Relaxed structures from a DFT study of Mo(acac)3 adsorbed on Mo(110) precovered with 1.1 acac per nm²

They can include metastable forms and reference structures, such as a clean host or a free molecule. Learned potentials proposed many of the starting structures, and made any amorphous part.

A slab (C25H35Mo101O10), relaxed in rev-vdW-DF2 with the first 50 atoms held:
171
Lattice="13.6343 0 0 -4.5448 12.8545 0 0 0 27.5" pbc="T T F"
Mo 0 0 6
Mo 2.727 0 6
Mo 5.454 0 6
Mo 8.181 0 6
Mo 10.907 0 6
Mo -0.909 2.571 6
Mo 1.818 2.571 6
Mo 4.545 2.571 6
Mo 7.272 2.571 6
Mo 9.998 2.571 6
Mo -1.818 5.142 6
Mo 0.909 5.142 6
Mo 3.636 5.142 6
Mo 6.363 5.142 6
Mo 9.089 5.142 6
Mo -2.727 7.713 6
Mo 0 7.713 6
Mo 2.727 7.713 6
Mo 5.454 7.713 6
Mo 8.181 7.713 6
Mo -3.636 10.284 6
Mo -0.909 10.284 6
Mo 1.818 10.284 6
Mo 4.545 10.284 6
Mo 7.272 10.284 6
Mo 0.909 1.286 8.226
Mo 3.636 1.286 8.226
Mo 6.363 1.286 8.226
Mo 9.089 1.286 8.226
Mo 11.816 1.286 8.226
Mo 0 3.856 8.226
Mo 2.727 3.856 8.226
Mo 5.454 3.856 8.226
Mo 8.181 3.856 8.226
Mo 10.907 3.856 8.226
Mo -0.909 6.427 8.226
Mo 1.818 6.427 8.226
Mo 4.545 6.427 8.226
Mo 7.272 6.427 8.226
Mo 9.999 6.427 8.226
Mo -1.818 8.998 8.226
Mo 0.909 8.998 8.226
Mo 3.636 8.998 8.226
Mo 6.363 8.998 8.226
Mo 9.089 8.998 8.226
Mo -2.727 11.569 8.226
Mo 0 11.569 8.226
Mo 2.727 11.569 8.226
Mo 5.454 11.569 8.226
Mo 8.181 11.569 8.226
Mo 2.735 0.004 10.431
Mo 8.203 0.012 10.435
Mo 0.902 5.165 10.42
Mo -2.715 7.735 10.402
Mo -0.008 7.72 10.404
Mo 8.143 7.672 10.41
Mo -0.887 10.283 10.447
Mo 4.572 10.316 10.449
Mo -4.52 12.85 10.419
Mo 5.454 0.008 10.461
Mo -0.89 2.538 10.453
Mo 1.821 2.576 10.479
Mo 4.536 2.593 10.468
Mo 7.27 2.572 10.457
Mo 10.01 2.556 10.477
Mo 3.636 5.144 10.474
Mo 6.333 5.13 10.484
Mo 9.093 5.123 10.487
Mo 11.793 5.141 10.471
Mo 2.722 7.716 10.475
Mo 5.441 7.727 10.465
Mo 1.834 10.288 10.464
Mo 7.272 10.28 10.512
Mo 9.985 10.302 10.467
Mo 6.393 12.849 10.458
Mo -0.057 3.919 12.542
Mo 9.097 1.229 12.567
Mo 6.419 1.298 12.558
Mo 5.453 3.825 12.649
Mo 10.9 3.793 12.636
Mo 8.177 3.922 12.649
Mo 1.786 6.419 12.578
Mo 7.191 6.449 12.579
Mo -1.812 8.958 12.578
Mo 3.634 8.975 12.629
Mo -2.679 11.435 12.587
Mo 2.722 11.521 12.639
Mo -0.025 11.607 12.575
Mo 5.413 11.563 12.623
Mo 0.969 1.177 12.668
Mo 3.722 1.208 12.704
Mo 11.889 1.269 12.715
Mo 2.663 3.791 12.692
Mo 4.503 6.402 12.67
Mo -0.976 6.502 12.699
Mo 9.947 6.523 12.673
Mo 0.844 8.923 12.671
Mo 9.098 8.865 12.65
Mo 6.422 9.002 12.691
Mo 8.193 11.669 12.747
O 1.263 10.687 14.053
O 9.665 11.176 14.23
O 9.636 4.231 14.26
O 3.135 6.472 14.324
O 5.82 10.364 14.281
O -1.165 4.169 14.367
C 2.424 8.735 14.462
C 2.539 10.21 14.544
Mo 0.397 2.659 14.629
C 3.525 7.784 14.627
C 8.019 9.521 14.558
C 9.461 9.82 14.621
C 7.166 10.774 14.59
C 3.56 3.082 14.738
C -1.162 5.559 14.706
C 9.775 5.573 14.682
C 11.122 6.148 14.732
H 1.398 8.328 14.729
O 1.441 0.868 14.833
O 2.285 3.638 14.786
H 9.768 0.639 14.948
O 12.111 1.693 14.885
C 3.728 1.662 15.023
H 5.634 3.796 14.991
C 2.752 0.676 15.108
H 9.344 2.353 15.276
H 11.119 7.093 15.279
H 7.688 8.731 15.255
H -1.853 11.383 15.336
H 4.7 1.389 15.442
C 4.613 3.932 15.43
H 4.334 4.988 15.396
H 7.767 5.589 15.457
H 5.313 7.141 15.642
H -2.29 9.391 15.646
C 9.862 1.466 15.686
H 0.774 5.545 15.686
H 2.834 12.025 15.666
C 8.782 5.884 15.778
C 4.48 7.846 15.794
C 10.26 9.437 15.842
C 2.97 10.939 15.795
C 11.3 1.808 15.911
C -0.254 5.899 15.863
H 4.909 8.848 15.904
C 7.212 11.46 15.943
C -1.475 12.268 15.853
H -0.221 6.992 15.994
H 8.759 6.95 16.029
H 4.034 10.758 15.993
H -0.392 12.159 15.997
H 8.16 11.998 16.087
H 6.383 12.166 16.054
H 9.943 8.458 16.22
H 4.72 3.617 16.486
H 9.358 1.171 16.617
H -3.548 10.177 16.645
O 0.349 2.825 16.746
H 9.034 5.313 16.693
H 3.953 7.57 16.727
H 2.375 10.605 16.666
H 7.111 10.702 16.745
H -0.625 5.451 16.805
H -1.972 12.316 16.839
C 11.717 2.225 17.176
C -0.629 2.652 17.552
H 10.96 2.198 17.959
C -0.335 2.953 18.999
H 0.075 3.97 19.085
H 0.442 2.263 19.362
H 12.412 2.86 19.636

A slab (C25H35Mo101O10), relaxed in rev-vdW-DF2 with the first 50 atoms held:
171
Lattice="13.6343 0 0 -4.5448 12.8545 0 0 0 27.5" pbc="T T F"
Mo 0 0 6
Mo 2.727 0 6
Mo 5.454 0 6
Mo 8.181 0 6
Mo 10.907 0 6
Mo -0.909 2.571 6
Mo 1.818 2.571 6
Mo 4.545 2.571 6
Mo 7.272 2.571 6
Mo 9.998 2.571 6
Mo -1.818 5.142 6
Mo 0.909 5.142 6
Mo 3.636 5.142 6
Mo 6.363 5.142 6
Mo 9.089 5.142 6
Mo -2.727 7.713 6
Mo 0 7.713 6
Mo 2.727 7.713 6
Mo 5.454 7.713 6
Mo 8.181 7.713 6
Mo -3.636 10.284 6
Mo -0.909 10.284 6
Mo 1.818 10.284 6
Mo 4.545 10.284 6
Mo 7.272 10.284 6
Mo 0.909 1.286 8.226
Mo 3.636 1.286 8.226
Mo 6.363 1.286 8.226
Mo 9.089 1.286 8.226
Mo 11.816 1.286 8.226
Mo 0 3.856 8.226
Mo 2.727 3.856 8.226
Mo 5.454 3.856 8.226
Mo 8.181 3.856 8.226
Mo 10.907 3.856 8.226
Mo -0.909 6.427 8.226
Mo 1.818 6.427 8.226
Mo 4.545 6.427 8.226
Mo 7.272 6.427 8.226
Mo 9.999 6.427 8.226
Mo -1.818 8.998 8.226
Mo 0.909 8.998 8.226
Mo 3.636 8.998 8.226
Mo 6.363 8.998 8.226
Mo 9.089 8.998 8.226
Mo -2.727 11.569 8.226
Mo 0 11.569 8.226
Mo 2.727 11.569 8.226
Mo 5.454 11.569 8.226
Mo 8.181 11.569 8.226
Mo 10.905 0.003 10.449
Mo 7.237 2.559 10.438
Mo 9.998 2.568 10.447
Mo 6.409 5.15 10.432
Mo 9.104 5.154 10.421
Mo 0.011 7.71 10.417
Mo 2.704 7.696 10.422
Mo 5.462 7.709 10.434
Mo 8.196 7.701 10.426
Mo 7.242 10.255 10.43
Mo -1.844 12.852 10.416
Mo 8.17 0.027 10.462
Mo 13.613 0.001 10.464
Mo 1.825 2.59 10.471
Mo 4.556 2.563 10.5
Mo 12.711 2.584 10.478
Mo 0.899 5.143 10.485
Mo 3.675 5.109 10.479
Mo -1.822 5.153 10.474
Mo -2.695 7.739 10.453
Mo -0.889 10.274 10.495
Mo 1.825 10.29 10.515
Mo 4.519 10.316 10.477
Mo 9.985 10.295 10.462
Mo 0.879 12.837 10.461
Mo 4.552 6.444 12.543
Mo 3.552 1.178 12.614
Mo 9.126 1.222 12.577
Mo 0.853 1.28 12.56
Mo 8.201 3.804 12.565
Mo 1.861 6.423 12.558
Mo 10.014 6.517 12.612
Mo 3.616 8.878 12.608
Mo -1.775 8.987 12.563
Mo 6.357 8.971 12.55
Mo 9.063 9.073 12.59
Mo 5.374 11.537 12.646
Mo -0.03 11.632 12.645
Mo 6.365 1.321 12.71
Mo 11.788 1.311 12.665
Mo -0.016 3.928 12.654
Mo 2.795 3.881 12.656
Mo 10.872 3.871 12.689
Mo 5.547 4.02 12.715
Mo -0.882 6.492 12.732
Mo 7.284 6.481 12.67
Mo -2.719 11.586 12.654
Mo 8.109 11.573 12.668
Mo 0.99 8.987 12.752
Mo 2.705 11.682 12.772
O 4.984 9.932 14.048
O -3.195 9.827 14.082
O 13.147 1.22 14.312
O 4.293 3.407 14.282
O 1.194 11.423 14.315
C 4.695 2.054 14.485
H 0.53 3.342 14.515
O 7.261 3.732 14.484
C 2.578 9.472 14.537
C 9.175 10.368 14.527
C 3.667 10.547 14.503
C 9.336 11.827 14.476
H 2.675 1.105 14.578
C -1.321 4.727 14.592
Mo 9.05 5.102 14.618
C 8.23 12.766 14.647
O 11.021 4.123 14.733
C 1.204 10.04 14.686
H -3.26 12.199 14.733
C 7.268 2.363 14.772
O 10.158 6.838 14.793
C 6.03 1.694 14.936
O 7.351 6.264 14.888
C -1.208 6.117 15.081
H 4.677 6.538 15.147
C 3.595 1.301 15.21
H 9.4 2.19 15.204
C -0.233 3.859 15.202
H 2.771 8.647 15.248
C -2.263 6.97 15.35
H 5.475 8.107 15.385
H 6.08 0.743 15.475
H 3.94 0.341 15.61
C 8.421 1.915 15.633
H -0.28 6.351 15.607
H 8.678 8.546 15.571
H 11.065 0.619 15.739
H -0.696 3.013 15.725
C 8.557 9.631 15.695
H 7.479 9.842 15.738
H 8.385 0.833 15.783
C 5.339 7.112 15.838
H 0.411 4.439 15.877
H -0.548 10.183 15.923
C 3.922 11.131 15.876
H 4.757 11.843 15.862
C 7.346 12.758 15.869
H 3.206 1.952 16.013
C 6.639 6.406 15.987
C 0.492 9.834 15.991
H -2.417 8.992 16.107
H 6.922 11.768 16.066
H 3.017 11.65 16.229
H 0.492 8.768 16.255
C -2.221 7.972 16.458
H 8.352 2.411 16.618
H 4.158 10.327 16.599
O 9.118 4.88 16.697
H 9.013 9.935 16.656
H 12.476 0.212 16.758
H 4.822 7.215 16.801
H 0.996 10.39 16.806
H -1.273 7.937 17.001
C 7.053 5.945 17.239
H 10.6 7.702 17.154
C 8.239 5.263 17.557
H 6.382 6.169 18.068
C 8.561 4.935 18.991
H 8.746 3.855 19.093
H 9.492 5.445 19.285
H 7.76 5.232 19.677

A slab (C25H35Mo101O10), relaxed in rev-vdW-DF2 with the first 50 atoms held:
171
Lattice="13.6343 0 0 -4.5448 12.8545 0 0 0 27.5" pbc="T T F"
Mo 0 0 6
Mo 2.727 0 6
Mo 5.454 0 6
Mo 8.181 0 6
Mo 10.907 0 6
Mo -0.909 2.571 6
Mo 1.818 2.571 6
Mo 4.545 2.571 6
Mo 7.272 2.571 6
Mo 9.998 2.571 6
Mo -1.818 5.142 6
Mo 0.909 5.142 6
Mo 3.636 5.142 6
Mo 6.363 5.142 6
Mo 9.089 5.142 6
Mo -2.727 7.713 6
Mo 0 7.713 6
Mo 2.727 7.713 6
Mo 5.454 7.713 6
Mo 8.181 7.713 6
Mo -3.636 10.284 6
Mo -0.909 10.284 6
Mo 1.818 10.284 6
Mo 4.545 10.284 6
Mo 7.272 10.284 6
Mo 0.909 1.286 8.226
Mo 3.636 1.286 8.226
Mo 6.363 1.286 8.226
Mo 9.089 1.286 8.226
Mo 11.816 1.286 8.226
Mo 0 3.856 8.226
Mo 2.727 3.856 8.226
Mo 5.454 3.856 8.226
Mo 8.181 3.856 8.226
Mo 10.907 3.856 8.226
Mo -0.909 6.427 8.226
Mo 1.818 6.427 8.226
Mo 4.545 6.427 8.226
Mo 7.272 6.427 8.226
Mo 9.999 6.427 8.226
Mo -1.818 8.998 8.226
Mo 0.909 8.998 8.226
Mo 3.636 8.998 8.226
Mo 6.363 8.998 8.226
Mo 9.089 8.998 8.226
Mo -2.727 11.569 8.226
Mo 0 11.569 8.226
Mo 2.727 11.569 8.226
Mo 5.454 11.569 8.226
Mo 8.181 11.569 8.226
Mo 4.548 2.622 10.414
Mo 9.077 5.126 10.421
Mo 11.783 5.128 10.434
Mo -2.683 7.723 10.43
Mo 5.472 7.695 10.45
Mo 8.213 7.707 10.443
Mo 1.819 10.293 10.413
Mo 4.524 10.268 10.412
Mo -1.828 12.841 10.448
Mo 9.085 12.819 10.444
Mo 10.91 0.002 10.485
Mo 7.251 2.549 10.454
Mo -0.898 2.573 10.453
Mo 1.821 2.571 10.45
Mo 9.99 2.583 10.45
Mo 6.376 5.135 10.474
Mo 0.892 5.156 10.512
Mo 3.644 5.169 10.476
Mo -0.01 7.716 10.514
Mo 2.71 7.695 10.474
Mo -0.89 10.312 10.47
Mo 7.263 10.272 10.463
Mo 10.002 10.258 10.465
Mo 0.918 12.844 10.453
Mo 3.65 12.841 10.47
Mo 3.762 1.348 12.542
Mo 10.006 6.457 12.55
Mo 3.725 8.986 12.514
Mo 0.96 1.225 12.619
Mo 6.32 1.325 12.571
Mo 9.134 1.285 12.635
Mo 11.803 1.267 12.59
Mo -0.074 3.865 12.599
Mo 4.546 6.442 12.644
Mo 6.395 8.986 12.562
Mo 9.091 9.055 12.611
Mo 0.994 9.174 12.613
Mo 2.754 11.593 12.629
Mo 8.181 3.812 12.664
Mo 10.923 3.786 12.695
Mo 2.683 3.855 12.736
Mo 5.464 3.864 12.704
Mo 1.798 6.399 12.679
Mo 7.295 6.484 12.676
Mo -1.801 8.986 12.661
Mo 5.439 11.466 12.713
Mo -2.698 11.644 12.7
Mo 0.008 11.613 12.654
Mo 8.242 11.599 12.664
Mo -0.98 6.255 12.755
O 7.639 0.386 14.024
O 1.154 2.777 14.031
O 0.257 6.954 14.284
O -1.438 11.92 14.333
O 7.676 12.791 14.315
O 10.921 6.635 14.492
C -0.145 8.306 14.471
H 1.855 9.332 14.546
C 5.307 12.79 14.484
C 2.253 0.212 14.567
C 3.065 1.478 14.631
Mo 9.123 5.292 14.636
C 6.54 12.016 14.643
C 3.954 12.194 14.551
C 2.412 2.81 14.726
C 5.995 6.003 14.698
O 7.335 6.426 14.746
C -2.725 8.021 14.705
H 9.893 1.029 14.767
O 7.917 3.622 14.791
H 8.753 8.57 14.821
C -1.487 8.686 14.898
O 10.713 4.014 14.98
C 5.698 4.603 14.996
C 6.581 3.521 15.076
C 0.95 9.069 15.188
H 3.926 1.374 15.309
H 4.048 6.817 15.297
H 5.383 8.007 15.275
C 9.699 8.564 15.424
H -1.541 9.652 15.407
H -0.461 3.11 15.513
H 4.728 4.445 15.464
C 5.125 6.963 15.503
H 6.583 1.413 15.645
H 12.055 1.756 15.589
H 0.581 10.002 15.628
H 7.705 10.555 15.708
H 2.304 11.482 15.739
H -3.724 11.842 15.669
H 9.893 9.585 15.776
C 3.393 11.6 15.827
C -3.169 12.785 15.775
H 0.635 0.731 15.91
H 1.832 4.537 15.897
C 6.788 11.144 15.85
C 6.295 2.395 16.034
C 2.3 3.549 16.037
H 1.383 8.412 15.963
H 5.962 10.441 16.014
H 3.826 10.609 16.021
C 12.344 2.688 16.099
C 11.215 3.654 16.14
H 5.241 2.379 16.331
H 9.451 7.916 16.283
H 3.291 3.698 16.488
H 5.294 6.775 16.582
O 9.003 5.589 16.715
H 3.605 12.253 16.693
H -2.533 12.734 16.681
H 1.702 2.971 16.768
H 6.909 11.765 16.76
H 6.901 2.587 16.939
H 12.699 2.45 17.11
C 10.759 4.125 17.375
C 9.725 5.039 17.625
H 11.281 3.731 18.246
C 9.39 5.438 19.037
H 8.33 5.224 19.238
H 9.525 6.525 19.154
H 10.012 4.92 19.777

A slab (C25H35Mo101O10, net moment 0.5 μB), relaxed in rev-vdW-DF2 with the first 50 atoms held:
171
Lattice="13.6343 0 0 -4.5448 12.8545 0 0 0 27.5" pbc="T T F"
Mo 0 0 6
Mo 2.727 0 6
Mo 5.454 0 6
Mo 8.181 0 6
Mo 10.907 0 6
Mo -0.909 2.571 6
Mo 1.818 2.571 6
Mo 4.545 2.571 6
Mo 7.272 2.571 6
Mo 9.998 2.571 6
Mo -1.818 5.142 6
Mo 0.909 5.142 6
Mo 3.636 5.142 6
Mo 6.363 5.142 6
Mo 9.089 5.142 6
Mo -2.727 7.713 6
Mo 0 7.713 6
Mo 2.727 7.713 6
Mo 5.454 7.713 6
Mo 8.181 7.713 6
Mo -3.636 10.284 6
Mo -0.909 10.284 6
Mo 1.818 10.284 6
Mo 4.545 10.284 6
Mo 7.272 10.284 6
Mo 0.909 1.286 8.226
Mo 3.636 1.286 8.226
Mo 6.363 1.286 8.226
Mo 9.089 1.286 8.226
Mo 11.816 1.286 8.226
Mo 0 3.856 8.226
Mo 2.727 3.856 8.226
Mo 5.454 3.856 8.226
Mo 8.181 3.856 8.226
Mo 10.907 3.856 8.226
Mo -0.909 6.427 8.226
Mo 1.818 6.427 8.226
Mo 4.545 6.427 8.226
Mo 7.272 6.427 8.226
Mo 9.999 6.427 8.226
Mo -1.818 8.998 8.226
Mo 0.909 8.998 8.226
Mo 3.636 8.998 8.226
Mo 6.363 8.998 8.226
Mo 9.089 8.998 8.226
Mo -2.727 11.569 8.226
Mo 0 11.569 8.226
Mo 2.727 11.569 8.226
Mo 5.454 11.569 8.226
Mo 8.181 11.569 8.226
Mo 7.243 2.538 10.44
Mo 4.535 2.594 10.396
Mo 3.642 5.139 10.437
Mo 6.371 5.144 10.45
Mo 9.098 5.133 10.414
Mo -2.68 7.728 10.43
Mo 5.475 7.696 10.443
Mo 8.232 7.705 10.444
Mo -3.62 10.268 10.446
Mo 4.521 10.263 10.412
Mo 7.273 10.277 10.438
Mo 9.072 12.836 10.432
Mo 10.891 0.029 10.487
Mo -0.913 2.581 10.478
Mo 1.802 2.558 10.451
Mo 9.998 2.595 10.475
Mo 0.898 5.131 10.48
Mo 11.8 5.157 10.454
Mo 0.012 7.724 10.464
Mo 2.745 7.68 10.476
Mo -0.9 10.311 10.489
Mo 1.82 10.275 10.451
Mo -1.84 12.841 10.455
Mo 0.925 12.812 10.476
Mo 3.652 12.851 10.486
Mo 3.733 1.32 12.526
Mo 3.672 8.964 12.535
Mo 6.365 9.031 12.531
Mo 11.778 1.195 12.643
Mo 6.325 1.309 12.575
Mo 8.16 3.826 12.626
Mo -0.08 3.861 12.586
Mo 1.902 6.367 12.566
Mo 7.335 6.504 12.605
Mo 10.077 6.475 12.633
Mo 0.942 9.048 12.618
Mo 9.131 9.061 12.629
Mo 5.484 11.434 12.644
Mo 8.231 11.56 12.551
Mo 0.862 1.199 12.682
Mo 9.084 1.347 12.707
Mo 2.686 3.771 12.704
Mo 5.434 3.834 12.654
Mo 10.894 3.901 12.719
Mo -0.795 6.421 12.738
Mo -1.794 8.971 12.659
Mo 2.758 11.54 12.723
Mo -0.007 11.589 12.677
Mo -2.707 11.656 12.692
Mo 4.613 6.361 12.756
O 1.107 2.785 14.041
O 7.607 0.737 14.146
O 10.371 0.823 14.306
O -1.495 11.937 14.357
H 8.376 9.325 14.537
C 2.204 0.237 14.577
C 3.021 1.5 14.619
C 2.362 2.828 14.73
O 7.596 3.786 14.662
Mo 8.884 5.341 14.662
O 7.256 6.601 14.701
O -0.673 6.702 14.724
O 10.295 6.867 14.694
C 10.387 8.248 14.666
H 1.468 8.603 14.669
C 5.721 12.317 14.677
C 6.184 3.756 14.8
C 5.409 5.01 14.82
C 5.88 6.372 14.772
C -0.702 8.059 14.767
C 4.404 11.721 14.813
C 3.075 12.308 14.751
C -1.924 8.793 14.9
O 10.532 4.083 14.984
H 3.899 1.391 15.272
H 4.456 4.897 15.339
C 0.544 8.702 15.321
C 9.211 8.982 15.254
H -1.86 9.802 15.319
H 7.788 12.128 15.266
H 12.216 2.107 15.372
H 5.497 8.411 15.384
H 4.427 10.778 15.368
H 4.119 7.308 15.632
H 0.39 9.759 15.572
H -0.542 3.616 15.665
C 5.216 7.386 15.679
H -3.741 11.896 15.746
C 6.784 11.904 15.665
H 1.119 12.425 15.675
H 6.306 1.841 15.79
H 1.72 4.556 15.847
H 9.527 9.893 15.776
C -3.197 12.848 15.809
H 0.609 0.799 15.931
H 8.668 8.309 15.936
H 6.726 10.828 15.881
C 2.153 12.145 15.93
C 5.896 2.838 15.971
C 2.239 3.598 16.021
C 12.31 2.954 16.07
C 11.034 3.714 16.136
H 4.83 2.759 16.195
H 0.852 8.144 16.225
H 2.154 11.091 16.244
H 3.22 3.82 16.457
H 6.664 12.463 16.614
H 5.542 7.213 16.724
H -2.551 12.829 16.709
H 1.673 3.022 16.778
O 8.66 5.46 16.761
H 2.491 12.754 16.791
H 6.4 3.257 16.864
H 12.621 2.591 17.058
C 10.465 4.021 17.376
C 9.349 4.831 17.643
H 10.973 3.597 18.241
C 8.888 5.023 19.064
H 7.85 4.668 19.16
H 8.884 6.096 19.307
H 9.518 4.49 19.786

A slab (C25H35Mo101O10), relaxed in rev-vdW-DF2 with the first 50 atoms held:
171
Lattice="13.6343 0 0 -4.5448 12.8545 0 0 0 27.5" pbc="T T F"
Mo 0 0 6
Mo 2.727 0 6
Mo 5.454 0 6
Mo 8.181 0 6
Mo 10.907 0 6
Mo -0.909 2.571 6
Mo 1.818 2.571 6
Mo 4.545 2.571 6
Mo 7.272 2.571 6
Mo 9.998 2.571 6
Mo -1.818 5.142 6
Mo 0.909 5.142 6
Mo 3.636 5.142 6
Mo 6.363 5.142 6
Mo 9.089 5.142 6
Mo -2.727 7.713 6
Mo 0 7.713 6
Mo 2.727 7.713 6
Mo 5.454 7.713 6
Mo 8.181 7.713 6
Mo -3.636 10.284 6
Mo -0.909 10.284 6
Mo 1.818 10.284 6
Mo 4.545 10.284 6
Mo 7.272 10.284 6
Mo 0.909 1.286 8.226
Mo 3.636 1.286 8.226
Mo 6.363 1.286 8.226
Mo 9.089 1.286 8.226
Mo 11.816 1.286 8.226
Mo 0 3.856 8.226
Mo 2.727 3.856 8.226
Mo 5.454 3.856 8.226
Mo 8.181 3.856 8.226
Mo 10.907 3.856 8.226
Mo -0.909 6.427 8.226
Mo 1.818 6.427 8.226
Mo 4.545 6.427 8.226
Mo 7.272 6.427 8.226
Mo 9.999 6.427 8.226
Mo -1.818 8.998 8.226
Mo 0.909 8.998 8.226
Mo 3.636 8.998 8.226
Mo 6.363 8.998 8.226
Mo 9.089 8.998 8.226
Mo -2.727 11.569 8.226
Mo 0 11.569 8.226
Mo 2.727 11.569 8.226
Mo 5.454 11.569 8.226
Mo 8.181 11.569 8.226
Mo 5.455 0.006 10.416
Mo 1.85 2.584 10.429
Mo 7.282 2.634 10.412
Mo -1.807 5.109 10.448
Mo 6.35 5.143 10.441
Mo -0.012 7.69 10.443
Mo -0.92 10.239 10.443
Mo -3.635 10.285 10.416
Mo 7.29 10.277 10.438
Mo 6.359 12.815 10.42
Mo 8.17 0.022 10.452
Mo 13.618 0.002 10.471
Mo -0.894 2.563 10.515
Mo 4.54 2.554 10.459
Mo 10.024 2.563 10.465
Mo 0.924 5.143 10.48
Mo 3.642 5.141 10.47
Mo 9.095 5.162 10.469
Mo 2.71 7.717 10.484
Mo 5.45 7.691 10.481
Mo 8.157 7.714 10.474
Mo 10.88 7.688 10.464
Mo 1.796 10.311 10.458
Mo 4.519 10.268 10.458
Mo -1.809 12.833 10.45
Mo 0.965 1.264 12.649
Mo 9.148 1.298 12.554
Mo 6.451 1.354 12.586
Mo 0.01 3.766 12.633
Mo 2.711 3.87 12.634
Mo 8.21 3.875 12.585
Mo 10.923 3.943 12.647
Mo 10.058 6.401 12.609
Mo -0.891 6.453 12.636
Mo -1.861 9.043 12.559
Mo 3.621 9.029 12.598
Mo 8.241 11.54 12.611
Mo -2.751 11.557 12.58
Mo 5.435 11.561 12.558
Mo 3.65 1.249 12.7
Mo 5.439 3.839 12.67
Mo 1.875 6.436 12.651
Mo 7.254 6.379 12.676
Mo 4.557 6.484 12.653
Mo 0.911 9.05 12.67
Mo 9.056 8.989 12.696
Mo 6.252 9.091 12.661
Mo -0.062 11.552 12.676
Mo 2.718 11.609 12.68
Mo 11.704 1.189 12.761
O 8.683 7.178 14.087
O 12.238 3.764 14.268
O 0.556 6.545 14.299
O 7.941 12.653 14.337
O 5.931 6.643 14.352
C -0.559 8.727 14.454
C 0.095 0.403 14.642
C 12.188 2.367 14.613
H 8.765 3.77 14.624
H 2.01 3.899 14.618
H -1.596 9.166 14.625
Mo 5.483 0.068 14.66
O 6.86 1.653 14.658
C -0.032 1.843 14.662
C 4.07 2.926 14.68
C 6.643 3.024 14.68
C -0.556 7.264 14.715
C 8.439 8.429 14.741
O 3.919 1.531 14.782
C 5.85 7.959 14.791
C 0.462 9.707 14.843
H 5.09 10.856 14.825
O -0.031 11.032 14.754
O 2.749 11.912 14.848
H 5.393 12.627 14.817
C 5.347 3.573 14.907
C 7.017 8.752 14.9
H 0.647 2.374 15.345
C 2.901 3.675 15.288
C 7.819 3.764 15.258
H 3.743 7.828 15.303
H -3.405 11.485 15.345
H 5.318 4.565 15.365
H 7.57 4.802 15.507
H 6.875 9.682 15.458
C 5.025 11.778 15.456
H 3.218 4.641 15.701
C 4.696 8.166 15.744
H 10.359 8.633 15.732
C -3.614 12.522 15.659
H 1.891 0.18 15.815
H 10.371 2.523 15.802
C 3.62 12.04 15.833
C 11.413 2.186 15.904
H -1.22 5.575 15.858
C -1.168 6.668 15.957
C 9.29 8.665 15.964
H 2.46 3.054 16.085
H -2.18 7.05 16.131
H 1.518 8.336 16.106
H 4.591 9.212 16.057
C 1.289 9.41 16.066
H 2.231 9.966 16.093
H 11.408 1.128 16.201
H 8.165 3.227 16.16
H 5.708 11.689 16.311
H 9.066 9.661 16.372
H -4.154 12.48 16.627
H 11.89 2.773 16.713
H 4.884 7.56 16.652
H 9.067 7.915 16.748
O 5.517 0.174 16.765
H -0.551 6.917 16.843
H 0.71 9.676 16.972
C 3.253 12.421 17.124
C 1.976 12.838 17.546
H 4.045 12.402 17.873
C 6.264 0.26 19.003
H 5.872 1.282 19.121
H 0.941 12.429 19.373
H 7.165 0.14 19.616
